Calculated properties

compound	case	functional	remark	result
a-InGaZnO4 obtained at a quenching rate of 270 K ps⁻¹	O atom (neighbours Ga at 1.90 Å (which has 5 O), Ga at 2.00 Å (5 O), In at 2.16 Å (4 O); 3.54 Å from the defect) at an O vacancy holding one H (charge 0; as H on metal; the missing O was bonded to 2 In and 1 Ga; nearest metals In at 2.0 Å, Zn at 2.2 Å, Zn at 2.6 Å, Zn at 2.7 Å and Ga at 2.9 Å)	r2SCAN meta-GGA	a learned potential made the glass; it may ionize in a larger cell	s-orbital spin population in the atom's PAW sphere 0.007 electrons; spin-up minus spin-down p occupancy of the atom's PAW sphere 0.054 electrons
amorphous InGaO_x (In/Ga = 1/1)	In atom (neighbours O at 2.04, 2.07, 2.09 and 2.10 Å; nearest metal Ga at 3.17 Å; 2.56 Å from the defect) at an O vacancy (charge +1; the missing O was bonded to 3 In and 1 Ga; nearest metals In at 1.9 Å, In at 2.1 Å, Ga at 2.4 Å, In at 2.6 Å and In at 3.8 Å)	LAK on r2SCAN geometries	a learned potential made the glass; this form is never the stable one in HSE06	s-orbital spin population in the atom's PAW sphere 0.002 electrons; spin-up minus spin-down p occupancy of the atom's PAW sphere 0.001 electrons; atomic d spin population ρ_d within the PAW radius 0.003 electrons
amorphous mixed oxide of indium, gallium and zinc in the atomic proportions 1:1:4	In atom (neighbours O at 2.08, 2.13, 2.15, 2.17 and 2.32 Å; nearest metal Ga at 3.02 Å; 3.09 Å from the defect) at an O vacancy (charge +1; the missing O was bonded to 2 In and 2 Zn; nearest metals In at 1.7 Å, Zn at 2.0 Å, Zn at 2.3 Å, Ga at 3.0 Å and In at 3.1 Å)	HSE06 on r2SCAN geometries	a learned potential made the glass; this form is never the stable one in HSE06	s-orbital spin population in the atom's PAW sphere 0.002 electrons; spin-up minus spin-down p occupancy of the atom's PAW sphere -0.001 electrons; atomic d spin population ρ_d within the PAW radius 0.000 electrons
amorphous mixed oxide of indium, gallium and zinc in the atomic proportions 1:3:2	O atom (neighbours Ga at 1.84 Å (which has 4 O), Ga at 1.84 Å (3 O), Zn at 2.09 Å (5 O); 2.59 Å from the defect) at an O vacancy (charge +1; the missing O was bonded to 1 In, 1 Ga and 2 Zn; nearest metals Ga at 1.6 Å, Zn at 1.8 Å, In at 2.6 Å, Zn at 2.8 Å and Ga at 3.4 Å)	HSE06 on r2SCAN geometries	a learned potential made the glass; this form is never the stable one in HSE06	s-orbital spin population in the atom's PAW sphere 0.004 electrons; spin-up minus spin-down p occupancy of the atom's PAW sphere 0.057 electrons
amorphous mixed oxide of indium, gallium and zinc in the atomic proportions 2:1:1	Ga atom (neighbours O at 1.84, 1.86 and 1.92 Å; nearest metal In at 3.00 Å; 1.65 Å from the defect) with the most spin in its sphere at an O vacancy (charge +1; the missing O was bonded to 1 In, 1 Ga and 1 Zn; nearest metals Ga at 1.6 Å, In at 2.3 Å, Zn at 2.6 Å, Ga at 3.4 Å and Zn at 3.5 Å)	HSE06 on r2SCAN geometries	a learned potential made the glass; this form is never the stable one in HSE06	s-orbital spin population in the atom's PAW sphere 0.100 electrons; spin-up minus spin-down p occupancy of the atom's PAW sphere 0.116 electrons; atomic d spin population ρ_d within the PAW radius 0.005 electrons
amorphous In-Ga-Zn oxide (In:Ga:Zn = 5:1:6)	Ga atom (neighbours O at 1.80, 1.82 and 1.86 Å; nearest metal Zn at 3.03 Å; 1.72 Å from the defect) with the most spin in its sphere at an O vacancy (charge +1; the missing O was bonded to 1 In, 1 Ga and 2 Zn; nearest metals Ga at 1.7 Å, Zn at 1.8 Å, Zn at 2.0 Å, In at 2.6 Å and Zn at 3.3 Å)	HSE06 on r2SCAN geometries	a learned potential made the glass; this form is never the stable one in HSE06	s-orbital spin population in the atom's PAW sphere 0.033 electrons; spin-up minus spin-down p occupancy of the atom's PAW sphere 0.066 electrons; atomic d spin population ρ_d within the PAW radius 0.015 electrons
amorphous Ga-Zn oxide (Ga:Zn = 5:1)	Ga atom (neighbours O at 1.86, 1.87, 1.88 and 1.90 Å; nearest metal Ga at 2.90 Å; 2.06 Å from the defect) at an O vacancy (charge +1; the missing O was bonded to 3 Ga; nearest metals Ga at 1.9 Å, Ga at 2.1 Å, Ga at 2.2 Å, Zn at 2.9 Å and Ga at 3.0 Å)	r2SCAN meta-GGA	a learned potential made the glass; it may ionize in a larger cell; this form is never the stable one in HSE06	s-orbital spin population in the atom's PAW sphere 0.012 electrons; spin-up minus spin-down p occupancy of the atom's PAW sphere 0.009 electrons; atomic d spin population ρ_d within the PAW radius 0.004 electrons
amorphous mixed oxide of indium, gallium and zinc in the atomic proportions 1:2:1	Zn atom (neighbours O at 1.95, 1.98, 2.01 and 2.04 Å; nearest metal Ga at 3.01 Å; 3.17 Å from the defect) at interstitial H (charge 0; as H on metal; nearest metals Zn at 1.6 Å, Ga at 2.6 Å, Zn at 3.2 Å, Ga at 3.4 Å and In at 3.4 Å)	LAK on r2SCAN geometries	a learned potential made the glass; the structure isn't a minimum in HSE06; this form is never the stable one in HSE06	s-orbital spin population in the atom's PAW sphere -0.002 electrons; spin-up minus spin-down p occupancy of the atom's PAW sphere -0.002 electrons; atomic d spin population ρ_d within the PAW radius 0.003 electrons